Calculated properties

An In atom (bonded to 6 O; 3.66 Å from the defect) at interstitial H (charge -1; as H on metal; nearest metals Zn at 1.6 Å, Zn at 2.2 Å, Zn at 2.7 Å, In at 2.8 Å and Zn at 3.0 Å) in amorphous In-Zn oxide (In:Zn = 2:1) was studied in r2SCAN meta-GGA (remark: such values missed their lab check, which had only other elements; a learned potential made the glass; usually not the lowest form at this charge; includes a lasting rearrangement of the glass), where its ¹¹⁵In quadrupole coupling C_Q (eQV_zz/h) equals 163 MHz and its quadrupole asymmetry parameter η equals 0.54.

An In atom (bonded to 6 O; 3.51 Å from the defect) at an O vacancy (charge 0; the missing O was bonded to 3 In and 1 Zn; nearest metals In at 2.0 Å, In at 2.1 Å, Zn at 2.5 Å, In at 2.7 Å and Zn at 2.9 Å) in amorphous In-Ga-Zn oxide (In:Ga:Zn = 3:1:1) was studied in r2SCAN meta-GGA (remark: such values missed their lab check, which had only other elements; a learned potential made the glass; it may ionize in a larger cell), where its ¹¹⁵In quadrupole coupling C_Q (eQV_zz/h) equals -119 MHz and its quadrupole asymmetry parameter η equals 0.64.

An In atom (bonded to 6 O at 2.07 to 2.65 Å) in amorphous In-Ga oxide (In:Ga = 2:1) (defect-free, quenched sample 5) was studied in r²SCAN with semicore states (remark: such values missed their lab check, which had only other elements; a learned potential made the glass), where its ¹¹⁵In quadrupole coupling C_Q (eQV_zz/h) equals 349 MHz.

An In atom (bonded to 6 O at 2.12 to 2.26 Å) in am-In2O3 (defect-free, melt-quenched sample 5) was studied in LAK on r²SCAN geometries (remark: such values missed their lab check, which had only other elements; a learned potential made the glass), where its ¹¹⁵In quadrupole coupling C_Q (eQV_zz/h) equals 189 MHz.

Within LAK on r²SCAN geometries, an In atom (bonded to 4 O; to 5 O without the defect; 3.89 Å from the defect) at interstitial H (charge -1; as a hydroxyl; nearest metals In at 2.6 Å, In at 2.6 Å, In at 2.9 Å, In at 3.2 Å and In at 3.5 Å) in amorphous In-Ga-O with In:Ga = 3:1 (remark: such values missed their lab check, which had only other elements; a learned potential made the glass; metals trap two of the electrons, and in HSE06 such forms are almost never as stable as charge +1) is found to have a ¹¹⁵In quadrupole coupling C_Q (eQV_zz/h) of -263 MHz.

An In atom (bonded to 5 O at 2.11 to 2.18 Å) in non-crystalline In–Ga–Zn oxide with [In]:[Ga]:[Zn] = 10:1:1 (defect-free, melt-quenched sample 7) was studied in LAK on r²SCAN geometries (remark: such values missed their lab check, which had only other elements; a learned potential made the glass), where its ¹¹⁵In quadrupole coupling C_Q (eQV_zz/h) equals 206 MHz.

An In atom (bonded to 5 O and 1 H; to 6 O without the defect; 2.24 Å from the defect) at an O vacancy holding two H (charge +2; as one H on metal and a hydroxyl; the missing O was bonded to 3 In and 1 Ga; nearest metals In at 2.1 Å, In at 2.2 Å, Ga at 2.4 Å, In at 2.4 Å and Ga at 3.7 Å) in non-crystalline In–Ga–Zn oxide with [In]:[Ga]:[Zn] = 3:2:1 was studied in LAK on r²SCAN geometries (remark: such values missed their lab check, which had only other elements; a learned potential made the glass), where its ¹¹⁵In quadrupole coupling C_Q (eQV_zz/h) equals 279 MHz.

An In atom (bonded to 5 O at 2.09 to 2.18 Å) in amorphous In-Zn-O with In:Zn = 5:1 (defect-free, melt-quenched sample 3) was studied in LAK on r²SCAN geometries (remark: such values missed their lab check, which had only other elements; a learned potential made the glass), where its ¹¹⁵In quadrupole coupling C_Q (eQV_zz/h) equals 207 MHz.